With r2SCAN, we obtain for La3AgSiSe7 (space group P63) a m_pol (holes) of 1.5 m_e. With r2SCAN+SOC, we obtain for MnCo2CuN (space group P4/mmm, no. 123) an orbital moment of Mn for c-axis magnetisation of 0.011 μ_B, an orbital moment of Co for c-axis magnetisation of 0.040 μ_B and an orbital moment of Mn for a-axis magnetisation of 0.012 μ_B. With r2SCAN, we obtain for CaIn6Sn (space group P4/mmm, no. 123) an E_hull of 76 meV atom⁻¹. Calculations on Na2MnPa2Se6 (space group C2/m, no. 12) with r2SCAN+rVV10 shifted to the HSE06 gap yield a calculated E_onset − Eg of 0.11 eV, an α_direct at λ = 589 nm of 0.56 per μm and an ideal PCE at 0.5 μm absorber thickness (direct transitions only) of 18.4 %. With r2SCAN, we obtain for the 197Au Mössbauer spectrum of CuAuGa (space group Ama2) a ΔEQ(Au) of -1.37 mm/s, an electric field gradient Vzz at Au of -12.9 ×10²¹ V/m² and an EFG asymmetry parameter η at the Au site of 0.03. Calculations on Au3Bi (space group P63/mmc) with r2SCAN yield an electric field gradient Vzz at Au of -9.13 ×10²¹ V/m², an EFG asymmetry parameter η at the Au site of 0.50, an absolute value of the nuclear quadrupole coupling constant of gold of 121 MHz and an Au NQR frequency ν_NQR (highest line) of 62.8 MHz. Calculations on Sr2ZnN2(001) [I4/mmm] with a NbP(001) [I4_1md] overlayer with r2SCAN+rVV10 yield a minimum interfacial distance of 3.07 angstrom and an interface dipole potential step ΔV of 2.73 eV. Calculations on Te2SO7 (space group Pmn21) with r2SCAN+rVV10 yield an intrinsic coercive field Ec (upper bound) of 46.1 MV/cm.